1. Cu12Sb3AsS16 in Amm2, No. 38: r2SCAN density 4.67 g/cc, decomposition energy ΔEd (compound minus competing phases) 19 meV per atom, cohesive energy 3.57 eV atom⁻¹
2. TlInO2 in R-3m, No. 166: r2SCAN density 9.43 g/cc, decomposition energy ΔEd (compound minus competing phases) 70 meV per atom, cohesive energy 3.88 eV atom⁻¹